Computed values

amorphous form of InGaZnO4, Ga atom (bonded to 5 O; to 6 O without the defect; 2.25 Å from the defect) at an O vacancy (charge 0; the missing O was bonded to 2 In, 1 Ga and 1 Zn; nearest metals In at 1.8 Å, Zn at 1.9 Å, Ga at 2.2 Å, In at 2.7 Å and Zn at 3.2 Å) / HSE06 on r2SCAN geometries (remark: such values missed their lab check; a learned potential made the glass) / ⁷¹Ga quadrupole coupling constant (C_Q) 20.6 MHz